Simulation summary

We ran PET-OMat-S+D3(BJ) (machine-learned potential) on monoclinic Bi2 Sb2 Se1 Te5 [Pm] (remark: without LO-TO splitting) and found that its top zone-centre optical mode is 160 cm^-1.
We ran DFT-r2SCAN on a (1 0 0) slab of orthorhombic Ni1 Ru1 Si1 Sn1 [Pmn2₁] (slab thickness = 5.5 Å) and found that its WF is 4.46 eV.
We ran HSE06+D3(BJ) on Na3AuO [Pm-3m] and found that its theoretical VBM–CBM gap is 1.80 eV.
We ran DFT-PBEsol on N substituting for O in α-quartz SiO2 [P3121] (1 in 18) (remark: doubtful) and found that its largest on-site spin moment is 0.510 μB.
We ran DFT-PBE on a (0 1 0) slab of monoclinic Bi1 Sb1 Te4 [C2/m] (slab thickness = 9.2 Å) and found that its ionization potential (IP) is 4.10 eV.
We ran PET-OMat-S (machine-learned potential) on neutral Ga_Al in trigonal Al2 Ga3 In1 N3 P3 [P31m] (36-atom cell, μi = μi(pure element)) and found that its E_form is 1.31 eV.
When a (1 0 0) slab of orthorhombic hafnium oxide [Pca2₁] (slab thickness = 5.2 Å) is calculated with DFT (LDA) (remark: doubtful: it includes the strain energy of another functional's geometry), the surface formation energy is 1.70 J m⁻².
When a (112̄0) slab of trigonal Al2 Ga1 Sb3 [P3m1] (slab thickness = 6.5 Å) is calculated with DFT-PBEsol, the surface formation energy is 0.63 J m⁻².
When orthorhombic Nb1 O8 Ti3 [Cmmm] is calculated with DFT-PBEsol, the electronic density of states near the Fermi level (within about 0.4 eV) is 0.480 states/eV per atom.
We ran DFT-PBE on Si_C in a sheet of carbon (Si doping level: 3.12%) (remark: doubtful) and found that its ionization potential (IP) is 4.47 eV.
When a (112̄0) slab of hexagonal Mg1 Pb2 [P6̄m2] (slab thickness = 6.9 Å) is calculated with DFT (LDA), the WF is 3.77 eV.
When neutral V_In in rhombohedral Al1 In1 O3 [R32] (40-atom cell, μi = μi(pure element)) is calculated with RPBE (remark: doubtful: it includes the strain energy of another functional's geometry), the E_form is 6.28 eV.